crystal; space group; method; real part ε_1 of the complex permittivity for 633 nm light; Im(ε) at 633 nm
Rh4ZnIn3; P4/mmm; r²SCAN; 0.45; 19
BaMg2Pt2; I4/mmm; r²SCAN; 1.1; 11
orthorhombic Cu5RuY6; Cmmm; r²SCAN; -1.8; 11
cubic CrAc2CeO6; Fm-3m; r²SCAN+U; 5.5; 0.61